First-principles data

LiCrSe2, (11-20) film, ~7 Å thick ({110} of the parent cubic lattice), outermost Li replaced by K by GGA-PBEsol → magnetic moment 0.75 μB per atom
YAuBi2 in C2/m, platinum substitutional on gold (Pt_Au), 1/8 substitution by LDA → density of states within about 0.4 eV of the Fermi level 0.457 states/eV per atom
Ag2Al in C2/c, (001) facet, 11.5 Å slab by r2SCAN+SOC → work function 4.66 eV
TaNbSn4 in I4/mcm, neutral tin-site vacancy (V_Sn), 24-atom supercell by MS-PBEl → density of states within about 0.4 eV of the Fermi level 0.591 states/eV per atom
CaY3 in P-6m2, (11-20) facet, 5.4 Å slab by r²SCAN → density of states within about 0.2 eV of the Fermi level 1.910 states/eV per atom
Li3LaAs2 in P-3m1, (10-10) facet, 18.7 Å slab by AM05 → electron affinity 3.42 eV
FeNi2, (001) film, with a thickness of about 9 Å by HSE06 → work function 4.23 eV
SrRh4Ga6 in P-6m2, neutral gallium-site vacancy (V_Ga) (4-fold site), 33-atom supercell by GGA-PBEsol → density of states within about 0.4 eV of the Fermi level 0.459 states/eV per atom
monoclinic indium orthovanadate in C2/m by mBEEF (remark: doubtful: it includes the strain energy of another functional's geometry) → formation energy -2.25 eV per atom
Ti4Co7Ge6 in Im-3m, zinc substitutional on germanium (Zn_Ge), 1/12 substitution by HSE06 → density of states within about 0.4 eV of the Fermi level 0.123 states/eV per atom
MgLaSn2 in I-42m, Cd substituting for Mg, 1 in 8 by GGA-PBEsol → density of states within about 0.4 eV of the Fermi level 0.335 states/eV per atom
C15 NbCr2 in Fd-3m, indium substitutional on chromium (In_Cr), 1/16 substitution by OFR2 → density of states within about 0.4 eV of the Fermi level 0.945 states/eV per atom